Calculated properties

compound	symmetry	case	theory	remark	ΔE$_{f}$ [eV]
Hf$_{4}$RhAu	#123	neutral Hf-on-Rh antisite defect, supercell size: 24 atoms, reference: pure elements	PET-OMat-S (machine-learned potential)	-	3.43
MnCoGe	P31m	neutral Ge vacancy (next to 3 Co and 6 Mn), 27-atom cell, from the pure elements	GGA-PBEsol	-	2.98
YSc$_{3}$In$_{2}$N$_{6}$	#10	neutral vacant N site (next to 4 In and 2 Sc), supercell size: 24 atoms, reference: pure elements	HSE06	doubtful: it includes the strain energy of another functional's geometry	2.07
CdZn$_{6}$S$_{7}$	#5	neutral Cu interstitial, supercell size: 28 atoms, reference: pure elements	r²SCAN	-	3.13
La$_{8}$SnSb$_{3}$Te$_{4}$	#166	neutral vacant La site (next to 3 Sb and 3 Te), supercell size: 32 atoms, reference: pure elements	MS1	doubtful: it includes the strain energy of another functional's geometry	3.03
Pd5AgZn4	P4/mmm	neutral Zn vacancy (site 2 of 2), 40-atom cell, from the pure elements	r²SCAN	-	1.82
RbMg$_{4}$Sb$_{3}$	#166	neutral vacant Sb site (4-fold site), supercell size: 32 atoms, reference: pure elements	HSE06	doubtful: it includes the strain energy of another functional's geometry	3.04
CaLaPTe	#160	neutral vacant La site, supercell size: 28 atoms, reference: pure elements	SevenNet-l3i5 (machine-learned potential)	-	5.40
CaAgZn4	F-43m	neutral Ca-on-Ag antisite, 24-atom cell, from the pure elements	GGA-PBEsol	doubtful	-0.35
Al$_{2}$O$_{3}$	#194	neutral vacant Al site (5-fold site), Al-rich limit, 40-atom supercell	GGA-PBEsol	-	11.85
In$_{5}$GaAs$_{2}$Sb$_{4}$	#6	neutral As-on-Sb antisite defect (site 1 of 4), supercell size: 24 atoms, reference: pure elements	GGA-PBEsol	-	-0.01
angelellite (Fe$_{4}$As$_{2}$O$_{11}$)	-	neutral vacant O site (site 2 of 6), supercell size: 34 atoms, reference: pure elements	optB88-vdW	not the ground state; doubtful: it includes the strain energy of another functional's geometry	1.66
Ti$_{3}$Ga$_{5}$	#47	neutral Ga-on-Ti antisite defect (next to 10 Ga and 2 Ti), Ga-rich limit, 32-atom supercell	HSE06	doubtful: it includes the strain energy of another functional's geometry	0.81
Al$_{4}$Ta$_{2}$C$_{5}$	#12	neutral vacant C site (next to 3 Al and 3 Ta), supercell size: 33 atoms, reference: pure elements	rev-vdW-DF2	doubtful: it includes the strain energy of another functional's geometry	1.35
YCuSi	#187	neutral vacant Si site, supercell size: 36 atoms, reference: pure elements	r²SCAN	-	2.65
Ti12NiAl3	P4/mmm	neutral Ti vacancy (site 4 of 5), 32-atom cell, from the pure elements	BEEF-vdW	doubtful: it includes the strain energy of another functional's geometry	1.69